Computed values

ordered Hf₀.₅Zr₀.₅O₂ (space group Pban), substitutional tantalum on the zirconium site (TaZr), substituted fraction x = 1/4 | PBEsol | lattice parameter along the a axis: 5.045 Å | cell parameter along the b axis: 5.084 Å | c lattice constant: 5.069 Å | doped-site bond distance d_avg, averaged over the 8 nearest neighbours: 2.191 Å | volume change per atom: -1.011 %
galena (lead monosulfide) (space group Fm3̄m) | PBE | lattice parameter along the a axis: 6.005 Å | mass per unit volume: 7.339 g cm⁻³ | average nearest-neighbor distance: 3.003 Å | mean separation ⟨d⟩ between sulfur and its 6 closest neighbors: 3.003 Å [experimental value: a = 5.929 Å (cubic), density 7.597 g/cm³ (galena, 298 K)]
HfZr (space group P-6m2), Ta substituting for Hf, 8.33% Ta | PBE | lattice parameter along the a axis: 3.204 Å | c lattice constant: 5.109 Å | doped-site bond distance d_avg, averaged over the 12 nearest neighbours: 3.148 Å | volume change per atom: -0.897 %
ordered ScIn₀.₅Al₀.₅O₃ (space group R3) | PBE | lattice parameter along the a axis: 5.268 Å | c lattice constant: 14.17 Å
Si₂CGe (space group R3m) | PBE | lattice parameter along the a axis: 3.557 Å | c lattice constant: 17.74 Å | mass per unit volume: 3.609 g cm⁻³ | average nearest-neighbor distance: 2.057 Å | mean separation ⟨d⟩ between germanium and its 3 closest neighbors: 2.148 Å
Fe3Si (space group Fm-3m), As substituting for Si, 1 in 8 | LDA | lattice parameter along the a axis: 5.484 Å | doped-site bond distance d_avg, averaged over the 8 nearest neighbours: 2.382 Å | volume change per atom: 0.785 %
Cu₂AgNaBa₂O₄ (space group P1̄), substitutional lead on the copper site (PbCu) (6-fold site), substituted fraction x = 1/6 | PBE | lattice parameter along the a axis: 5.523 Å | cell parameter along the b axis: 6.534 Å | c lattice constant: 7.196 Å | doped-site bond distance d_avg, averaged over the 2 nearest neighbours: 2.371 Å | volume change per atom: 5.434 %
rh-diindium trioxide, substitutional germanium on the indium site (GeIn), substituted fraction x = 1/12 | PBE | lattice parameter along the a axis: 5.557 Å | c lattice constant: 14.71 Å | doped-site bond distance d_avg, averaged over the 6 nearest neighbours: 2.013 Å | volume change per atom: -1.188 %